{"compound": "clean α-Al2O3(0001)", "system": "surface Al atom (bonded to 3 O, and to C of the adsorbate; 0.3 Å above the adsorbate-free surface's top heavy atom) beside intact adsorbed Pt(MeCp)Me3, coverage 0.73 per nm²", "method": "HSE06 ΔSCF on r2SCAN+rVV10 geometries", "remark": "its lab check passed, but had no case like this", "core-level Al 2p3/2 binding-energy shift (relative to the substrate's own line) [eV]": -0.47}